First-principles data

Al(C2H5)Cl2* → AlCl2* + C2H5* on Al/Rh-terminated RhAl(110)
functional: RPBE//rev-vdW-DF2
activation barrier from the adsorbed reactant: 0.39 eV
energy of the transition state relative to the gas-phase reactant: -0.36 eV

the reaction CO* → C* + O* on N/Ti-terminated TiN(100)
functional: optB88-vdW//rev-vdW-DF2
remark: the same calculation in rev-vdW-DF2 missed its lab check
activation barrier from the adsorbed reactant: 1.62 eV
energy of the transition state relative to the gas-phase reactant: 0.73 eV

Ti(CH3)Cl3* → TiCl3* + CH3* on TiSi2(021) (C49, Si-term., a < c < b)
functional: optB88-vdW//rev-vdW-DF2
remark: the same calculation in rev-vdW-DF2 missed its lab check; DFT didn't follow the whole path
activation barrier from the adsorbed reactant: 0.53 eV
energy of the transition state relative to the gas-phase reactant: -0.04 eV

decomposition of surface-bound Ir(CH2CHCH2) to surface-bound Ir(CH2CHCH) and hydrogen adatom on Ir(111)
functional: rev-vdW-DF2
remark: this method missed its lab check
activation barrier from the adsorbed reactant: 0.88 eV

decomposition of surface-bound CH3C(C)N to surface-bound CH3CC and nitrogen adatom on Mo(321)
functional: optB88-vdW//rev-vdW-DF2
remark: the same calculation in rev-vdW-DF2 missed its lab check
activation barrier from the adsorbed reactant: 0.91 eV

the reaction Ti(N(CH3)2)(Cp)* → Ti(N(CH3)2)* + (Cp)* on Al-terminated Al3Ti(110)
functional: RPBE//rev-vdW-DF2
remark: the program warned about an electronic state
activation barrier from the adsorbed reactant: 2.12 eV

reaction AlCpCl* → Al(Cp)* + Cl* on Al/Sc-terminated Al3Sc(111)
functional: r2SCAN+rVV10//rev-vdW-DF2
remark: the same calculation in rev-vdW-DF2 missed its lab check
activation barrier from the adsorbed reactant: 0.15 eV

surface decomposition of (CH3)3CN* to CH3C(CH2)(CH3)N* + H* on the Al termination of Al3Ta(110)
functional: RPBE//rev-vdW-DF2
activation barrier from the adsorbed reactant: 2.02 eV

the reaction Hf(N(CH3)2)* → Hf(CH3NCH2)* + H* on Hf/N-terminated HfN(100)
functional: RPBE//rev-vdW-DF2
remark: the program warned about an electronic state; the barrier may be too low, as DFT didn't follow the whole path
activation barrier from the adsorbed reactant: 0.54 eV

reaction Ru(C2H5)(Cp)* → Ru(C2H5)* + (Cp)* on Ru(0001)
functional: rev-vdW-DF2
remark: this method missed its lab check
activation barrier from the adsorbed reactant: 0.38 eV

reaction Al(CH3)2Cl* → Al(CH3)2* + Cl* on Al-terminated θ-CuAl2(001) precovered with 6.8 CH3 per nm², slab area 1.46 × 10⁻¹⁴ cm² per cell
functional: r2SCAN+rVV10//rev-vdW-DF2
remark: the same calculation in rev-vdW-DF2 missed its lab check on clean surfaces' barriers; the surface itself rearranges; the layer rearranges into a higher form than its reference, and a lower one may exist; the saddle is mainly another motion than the bond's breaking
activation barrier from the adsorbed reactant: 0.74 eV
reverse activation barrier from the separately adsorbed products: 0.41 eV
energy of the transition state relative to the gas-phase reactant: 0.12 eV

reaction N2* → 2 N* on Si-terminated ZrSi2(021) (axes c < a < b)
functional: rev-vdW-DF2
remark: this method missed its lab check
activation barrier from the adsorbed reactant: 0.97 eV
energy of the transition state relative to the gas-phase reactant: 0.60 eV

the reaction cyclo[CH(SiH2)CHCHCHCH]* → cyclo[CH(SiH)CHCHCHCH]* + H* on Co/Si-terminated CoSi2(110)
functional: rev-vdW-DF2
remark: this method missed its lab check; the saddle has no imaginary mode on a rigid slab
activation barrier from the adsorbed reactant: 0.24 eV

SiH2 transfer from adsorbed cyclo[CH(SiH2)CHCHCHCH] to the Si-terminated PtSi(011) surface (indexed with b < a < c) to leave adsorbed Cp
functional: r2SCAN+rVV10//rev-vdW-DF2
remark: the same calculation in rev-vdW-DF2 missed its lab check; a much lower path may exist
activation barrier from the adsorbed reactant: 1.31 eV

reaction cyclo[CH2CH2CHCHCH]* → CpH* + H* on Mo/N-terminated β-Mo2N(001)
functional: optB88-vdW//rev-vdW-DF2
remark: the same calculation in rev-vdW-DF2 missed its lab check
activation barrier from the adsorbed reactant: 0.39 eV

hydrogen loss from the Cp ligand on Al/Ni-terminated NiAl(110) (C₅H₅* → cyclo[CCHCHCHCH]* + H*)
functional: optB88-vdW//rev-vdW-DF2
remark: the same calculation in rev-vdW-DF2 missed its lab check; the barrier may be too low, as DFT didn't follow the whole path
activation barrier from the adsorbed reactant: 1.00 eV

CH3N(CH)CH2* → CH3NCH* + CH2* on Al/Ir-terminated IrAl(110)
functional: optB88-vdW//rev-vdW-DF2
remark: the same calculation in rev-vdW-DF2 missed its lab check
activation barrier from the adsorbed reactant: 1.09 eV

surface decomposition of SiHCl* to SiH* + Cl* on the Si termination of TaSi2(10-12)
functional: rev-vdW-DF2
remark: this method missed its lab check
activation barrier from the adsorbed reactant: 0.67 eV

the reaction HCO* → CH* + O* on Rh(111)
functional: RPBE//rev-vdW-DF2
activation barrier from the adsorbed reactant: 1.38 eV

decomposition of surface-bound CH2CHCCH to surface-bound CH2CHCC and hydrogen adatom on Cu(111)
functional: RPBE//rev-vdW-DF2
activation barrier from the adsorbed reactant: 1.36 eV
energy of the transition state relative to the gas-phase reactant: 0.94 eV

CH2N(CH2)CHC* dissociation to CH2N(CH)CHC* + H* on Ni-terminated δ-Ni2Si(100) (cell axes ordered b < a < c)
functional: optB88-vdW//rev-vdW-DF2
remark: the same calculation in rev-vdW-DF2 missed its lab check
activation barrier from the adsorbed reactant: 0.86 eV

decomposition of surface-bound SiH3OC(CH3)(CHC(CH3)(O)) to adsorbed acetylacetonate and adsorbed SiH3 on cobalt (0001), acac: acetylacetonate
functional: optB88-vdW//rev-vdW-DF2
remark: the same calculation in rev-vdW-DF2 missed its lab check; a lower, chelated state may have been missed; the path may rise further; it probably has a faster way to split; only an estimate, as no saddle converged; further bonds break past the saddle
activation barrier from the adsorbed reactant: 0.12 eV

Al(C2H5)Cl2(ads) → AlCl2(ads) + C2H5(ads) on RuAl(100) with Al termination
functional: optB88-vdW//rev-vdW-DF2
remark: the same calculation in rev-vdW-DF2 missed its lab check
activation barrier from the adsorbed reactant: 0.98 eV
energy of the transition state relative to the gas-phase reactant: -1.36 eV

reaction Mo((CH3)3CN)2(N(CH3)2)* → Mo((CH3)3CN)2* + N(CH3)2* on Si-terminated tetragonal MoSi2(112)
functional: r2SCAN+rVV10//rev-vdW-DF2
remark: the same calculation in rev-vdW-DF2 missed its lab check; the barrier may be too low, as DFT didn't follow the whole path
activation barrier from the adsorbed reactant: 0.49 eV

the reaction CH3CHCH* → CH3CCH* + H* on Al/Co-terminated CoAl(110)
functional: RPBE//rev-vdW-DF2
activation barrier from the adsorbed reactant: 0.69 eV

the reaction SiI3OC(CH3)(CHC(CH3)(O))* → acac* + SiI3* on Si-terminated IrSi(011) (axes b < a < c), acac: acetylacetonate
functional: RPBE//rev-vdW-DF2
remark: a lower, chelated state may have been missed; only an estimate, as no saddle converged; further bonds break past the saddle
activation barrier from the adsorbed reactant: 0.98 eV

reaction BC* → B* + C* on Ru/Si-terminated CsCl-type RuSi(110)
functional: rev-vdW-DF2
remark: this method missed its lab check; the surface itself rearranges
activation barrier from the adsorbed reactant: 1.27 eV

reaction Ni(dmap)* → Ni(CH3N(CH3)CH2C(CH3)O)* + H* on Ni/Si-terminated NiSi(010) (axes b < a < c), dmap: 1-dimethylamino-2-propoxide
functional: r2SCAN+rVV10//rev-vdW-DF2
remark: the same calculation in rev-vdW-DF2 missed its lab check; the barrier may be too low, as DFT didn't follow the whole path
activation barrier from the adsorbed reactant: 1.60 eV

H elimination from cyclo[CH2CH2CHCHCH]* to give CpH* and H* over Si-terminated NiSi2(111)
functional: optB88-vdW//rev-vdW-DF2
remark: the same calculation in rev-vdW-DF2 missed its lab check; the barrier may be too low, as DFT didn't follow the whole path
activation barrier from the adsorbed reactant: 1.08 eV

SiCl2I(ads) → SiClI(ads) + Cl(ads) on HfSi(210) (Si termination, b < c < a setting)
functional: rev-vdW-DF2
remark: this method missed its lab check
activation barrier from the adsorbed reactant: 0.11 eV